{"formula": "Ba4CuAu3As4", "sg": "Imm2, #44", "xc": "GAM", "remark": "doubtful: it includes the strain energy of another functional's geometry", "formation energy per atom [eV/atom]": -0.6}
{"formula": "Pt4BiSb3As4", "sg": "R3, #146", "xc": "r²SCAN", "formation energy per atom [eV/atom]": -0.5}
{"formula": "Rh2P2SeS", "sg": "P2_1, #4", "xc": "HSE06", "formation energy per atom [eV/atom]": -0.9}
{"formula": "RbTl4AgO2S", "sg": "P4/mmm, #123", "xc": "MACE-MPA-0 (machine-learned potential)", "formation energy per atom [eV/atom]": -0.5}